Calculated properties

With PBE, we obtain for Ga4Se3S3 (P1) a Ga2Se3–Ga2S3 mixing energy (Cc endmembers as reference) of 7.833 meV/atom.